the gas-phase dissociative electron attachment e⁻ + InMe3(C2H4) → InMe2(C2H4)⁻ + CH3
functional: ωB97M-V//ωB97X-D3(BJ)
remark: not checked against measurements
thermochemical onset at 0 K: 1.84 eV

the gas-phase dissociative ionization e⁻ + SiH3(OEt) → SiH2(OEt)⁺ + H + 2 e⁻
functional: PBE0-D3(BJ)//ωB97X-D3(BJ)
remark: not checked against measurements
thermochemical onset at 0 K: 10.70 eV